1. OsSi (osmium silicide) in Pm-3m, No. 221, complex of a nitrogen interstitial defect and a vacancy on the silicon sublattice: r²SCAN (remark: not checked against measurements) defect formation energy relative to the lowest-energy N site at the Os-rich limit where a native defect becomes spontaneous 0.00 eV, defect formation energy relative to the lowest-energy N site at the Si-rich limit where a native defect becomes spontaneous 1.87 eV, defect formation energy relative to the lowest-energy N site, with chemical potentials halfway between their extremes 0.27 eV
2. intermetallic Pt$_2$Al$_3$ in P-3m1, No. 164, nitrogen interstitial defect, after kicking one platinum atom out of its site: r²SCAN (remark: not checked against measurements; a lower pair with a displaced host atom isn't counted) defect formation energy relative to the lowest-energy N site at the Pt-rich limit where a native defect becomes spontaneous 0.00 eV, defect formation energy relative to the lowest-energy N site at the Al-rich limit where a native defect becomes spontaneous 2.00 eV, defect formation energy relative to the lowest-energy N site, with chemical potentials halfway between their extremes 0.70 eV
3. Al4Ca in I4/mmm, interstitial N next to a vacancy of Al, vacancy on the 4e Al site, in a hole beside the vacant site: r²SCAN (remark: not checked against measurements) defect formation energy relative to the lowest-energy N site at the Al-rich limit where a native defect becomes spontaneous 0.67 eV, defect formation energy relative to the lowest-energy N site at the Ca-rich limit where a native defect becomes spontaneous 0.00 eV, defect formation energy relative to the lowest-energy N site, with chemical potentials halfway between their extremes 0.31 eV
4. Ta$_2$Si (tantalum silicide) in I4/mcm, No. 140, complex of a nitrogen interstitial defect and a vacancy on the tantalum sublattice: r²SCAN (remark: not checked against measurements) defect formation energy relative to the lowest-energy N site at the Ta-rich limit where a native defect becomes spontaneous 3.91 eV, defect formation energy relative to the lowest-energy N site at the Si-rich limit where a native defect becomes spontaneous 1.30 eV, defect formation energy relative to the lowest-energy N site, with chemical potentials halfway between their extremes 2.36 eV